Simulation summary

ωB97X-D3(BJ) gives gaseous ZnCl(NSi2H6) (name: chloro(disilylamido)zinc) a Zn–Cl distance of 2.086 Å, a Zn–N distance of 1.817 Å and an angle subtended at Zn by Cl and N of 180 degrees.
a mean-field microkinetic model on rev-vdW-DF2 (worse than guessing on published processes) gives Rh growth on the Rh(111) surface by thermal ALD with Rh(EtCp)(cod)/H2 cycles (doses: 10 Pa for 2 s then 100 Pa for 10 s, with 5 s purges, cod: 1,5-cyclooctadiene) (remark: this model missed its lab check; the model has no sink for the precursor's carbon, so any that stays limits growth; rests on which adsorbates are assumed to crowd each other; the precursor may go on decomposing, so the real window may end far lower; the film may be impure) a minimum ALD-window substrate temperature (50–400 °C scanned) of 375 °C.